C<sub>26</sub>H<sub>34</sub>N<sub>4</sub> (P-1), at 1 gigapascals; HSE06+D3; effective mass of electrons 2.03 m_e
C<sub>42</sub>F<sub>28</sub> (P-1); r2SCAN+rVV10 (remark: doubtful); effective mass of electrons 8.44 m_e
NiTa2Br12 (P-1); rVV10 (remark: doubtful); effective mass of electrons 2.19 m_e
gamma-tellurium dioxide; DFT-LDA; effective mass of electrons 0.73 m_e
ScGa<sub>2</sub>YN<sub>4</sub> (Pmm2); WC; effective mass of electrons 0.25 m_e
nitrogen (P6<sub>3</sub>/mmc); HSE06+D3; effective mass of electrons 1.60 m_e
carbon tetrabromide (I-42m), at 3 gigapascals; r2SCAN+D3(BJ); effective mass of electrons 0.92 m_e
Cs<sub>2</sub>BaIrO<sub>4</sub> (I-4m2); DFT (r2SCAN) (remark: not the ground state); effective mass of electrons 1.73 m_e
Al<sub>7</sub>PAs<sub>2</sub>Sb<sub>4</sub> (R3m); DFT (r2SCAN); effective mass of electrons 0.18 m_e
RbTaP<sub>2</sub>O<sub>8</sub> (C2/m), +1.5% axial strain in the [001] direction; DFT (r2SCAN) (remark: doubtful); effective mass of electrons 1.33 m_e
table salt, (110) biaxial strain, ε<sub>∥</sub> = +2.25%, ε<sub>⊥</sub> = 0; DFT (r2SCAN); effective mass of electrons 0.41 m_e
InAl<sub>6</sub>P<sub>2</sub>As<sub>5</sub> (Imm2), cell parameters taken from GaAl<sub>6</sub>P<sub>2</sub>As<sub>5</sub>; DFT (r2SCAN) (remark: doubtful); effective mass of electrons 0.37 m_e